Computed values

RPBE run on ferruccite (NaBF₄) in Cmcm, -0.5% biaxial strain parallel to (100) finished: calculated lowest direct band-gap energy E_dir = 8.140 eV
PET-OMAD-S (machine-learned potential) run on ZnMgSe₂ in P3m1, +2.4% biaxial strain parallel to (0001) finished: strain energy per atom = 7.688 meV/atom, mean biaxial stress (tension positive) = 2.023 GPa
PBE+U run on Co₂FeCs₃F₉ in P6₃/mmc finished: lattice constant a = 6.235 Å, unit-cell edge length c = 14.85 Å
GGA-PBEsol run on AlIn₃P₄ in R3m, -1% biaxial strain parallel to (0001) finished: lowest Γ-point phonon frequency excluding acoustic modes (imaginary reported as negative) = 43.22 1/cm